DFT results

Na2PdCl6 (sodium hexachloropalladate(IV)) [R-3] was studied in SevenNet-0+D3(BJ) (machine-learned potential), where its frequency of the lowest Γ-point optical mode (negative values denote imaginary frequencies) equals 45.89 cm-1.
Mg4NbPd5 intermetallic [P4/mmm] was studied in PBEsol, where its frequency of the lowest Γ-point optical mode (negative values denote imaginary frequencies) equals 53.26 cm-1.
TiPtPdAu [I-4m2] was studied in PBEsol, where its frequency of the lowest Γ-point optical mode (negative values denote imaginary frequencies) equals 128.7 cm-1.
Sc6PtTe2 [P-62m] was studied in PBEsol, where its frequency of the lowest Γ-point optical mode (negative values denote imaginary frequencies) equals 50.02 cm-1.
BaRhIrSn2 intermetallic [I-4m2] was studied in PBEsol, where its frequency of the lowest Γ-point optical mode (negative values denote imaginary frequencies) equals 80.50 cm-1.
RuIrCuAl intermetallic [P4mm] was studied in PBEsol, where its frequency of the lowest Γ-point optical mode (negative values denote imaginary frequencies) equals 154.2 cm-1.
Within PET-OMat-S (machine-learned potential), AuAg2In intermetallic [I-4m2] is found to have a frequency of the lowest Γ-point optical mode (negative values denote imaginary frequencies) of 67.30 cm-1.
Within PBEsol, Sc6ZnBi2 intermetallic [P-62m] is found to have a frequency of the lowest Γ-point optical mode (negative values denote imaginary frequencies) of 64.41 cm-1.
Ti4Ir3 intermetallic [P6_3/m] was studied in PET-OMAD-S (machine-learned potential), where its frequency of the lowest Γ-point optical mode (negative values denote imaginary frequencies) equals 99.34 cm-1.
CrPd3Au [C2/c] was studied in MACE-MPA-0 (machine-learned potential) (remark: not the ground state), where its frequency of the lowest Γ-point optical mode (negative values denote imaginary frequencies) equals 55.59 cm-1.
CaZn3Ge2 [C2/m] was studied in PET-OMAD-S (machine-learned potential), where its frequency of the lowest Γ-point optical mode (negative values denote imaginary frequencies) equals 46.44 cm-1.
Sr2Cu2HfSe5 [C2/m] was studied in PBEsol, where its frequency of the lowest Γ-point optical mode (negative values denote imaginary frequencies) equals 44.49 cm-1.
MgSc2Pt2 [P4/mbm] was studied in PBEsol, where its frequency of the lowest Γ-point optical mode (negative values denote imaginary frequencies) equals 47.46 cm-1.
TiCo4Ge6 [I-42m] was studied in MACE-MPA-0 (machine-learned potential), where its frequency of the lowest Γ-point optical mode (negative values denote imaginary frequencies) equals 65.54 cm-1.
Within PBEsol, Zr4PtGa intermetallic [I422] is found to have a frequency of the lowest Γ-point optical mode (negative values denote imaginary frequencies) of 73.28 cm-1.
Pb3S2Se [C2/c] was studied in PET-MAD-S 1.6 (machine-learned potential), where its frequency of the lowest Γ-point optical mode (negative values denote imaginary frequencies) equals 18.08 cm-1.